compound  symmetry  theory  remark  ratio of bulk modulus to shear modulus  longitudinal speed of sound [km s⁻¹]  vt [km s⁻¹]  average speed of sound [km s⁻¹]  ΘD [K]  κph,min [W m⁻¹ K⁻¹]
Be2C  Fm-3m, #225  r²SCAN  -  0.85  14.6  9.91  10.8  1705  5.4
Pd5Ni7  C2/m, #12  r²SCAN  metallic, and in good metals electrons carry most of the heat  2.80  5.14  2.53  2.84  363  1.0
V3O5F  Pmn21, #31  r2SCAN+U  -  2.03  8.29  4.52  5.04  691  2.0
AlNiFeMn  F-43m, #216  r²SCAN  metallic, and in good metals electrons carry most of the heat  1.73  6.56  3.75  4.17  545  1.5
Ir2Rh4Zr2B  I4/mmm, #139  r²SCAN  metallic, and in good metals electrons carry most of the heat  2.06  5.76  3.13  3.49  427  1.1
Ag2Pd4Fe  R-3m, #166  r²SCAN  metallic, and in good metals electrons carry most of the heat  2.99  4.51  2.17  2.44  293  0.80
InZr6C  R-3, #148  r²SCAN  metallic, and in good metals electrons carry most of the heat  2.30  5.03  2.64  2.95  318  0.75
CoFe6  I4/mmm, #139  r²SCAN  metallic, and in good metals electrons carry most of the heat  2.36  5.97  3.10  3.47  457  1.3
V5RhGe2  P-4m2  r²SCAN  metallic, and in good metals electrons carry most of the heat  1.92  6.72  3.73  4.15  522  1.4
Li4O18  P21/c, #14  r²SCAN  -  2.84  3.21  1.57  1.76  217  0.60
Zn3Mg4Sb2O12  C2/c, #15  r²SCAN  -  1.98  6.86  3.77  4.20  559  1.6
Sn2KBr5  I4/mcm, #140  r2SCAN+rVV10  -  1.64  2.58  1.50  1.66  158  0.32